antiperovskite Mg3NAs / PBEsol / volume: 14.9 Å³ per atom
L11 PtPd (space group R-3m, no. 166) / r²SCAN+rVV10 / volume: 14.9 Å³ per atom